1. N-incorporated SiO$_{2}$ on Si(001), Si atom (bonded to 2 O at 1.62 to 1.66 Å and 2 Si at 2.34 Å; bonded to the added O; 1.3 Å into the Si from the interface) at a regular Si-Si bond with added O (charge 0; 1.1 Å into the Si from the interface) in a stack: HSE06 hybrid DFT (remark: one small model of the interface) Si IAO charge (ground state) 1.05 e